Calculated properties

According to r2SCAN meta-GGA, an O atom (bonded to 2 In and 1 Ga; to 3 In and 1 Ga without the defect; 2.07 Å from the defect) at an O vacancy (charge +2; the missing O was bonded to 4 In; nearest metals In at 2.1 Å, In at 2.2 Å, In at 2.5 Å, In at 2.7 Å and Ga at 3.7 Å) in amorphous In-Ga mixed oxide with a molar In-to-Ga ratio of 1:1 (remark: such values missed their lab check; a learned potential made the glass) has a ¹⁷O NMR quadrupolar coupling parameter C_Q of 4.83 MHz and an EFG asymmetry parameter η of 0.26.

At the PBE0-D3(BJ)//ωB97X-D3(BJ) level, the gas-phase dissociation AlMe2(OiPr) → AlMe(OiPr) + CH3 (remark: not checked against measurements) shows a bond dissociation energy D_0 of 3.38 eV.

According to HSE06 hybrid DFT, N on O's site in amorphous In-Ga-Zn oxide (In:Ga:Zn = 3:2:1) (at an O site originally bonded to In at 2.08 Å, In at 2.13 Å, In at 2.27 Å) (remark: a learned potential made the glass; not checked against measurements, and a related check on crystals missed; a single hole may be bound too weakly; one site in one model) has an effective Hubbard correlation energy U of the defect of -0.48 eV.

According to r2SCAN+rVV10, the reaction OH* + PhPO3H2 → C6H6O3P* + H2O (with further changes of bonds; PhPO3H2 = phenylphosphonic acid) on a-HfO2 with an OH site density of 6.7 sites/nm² (cell footprint 1.19 nm²) (remark: not checked against measurements; one patch of a glass that a learned potential made; the gaseous product is hardly bound there) has an adsorbed-product state energy with respect to the isolated reactants of -2.03 eV.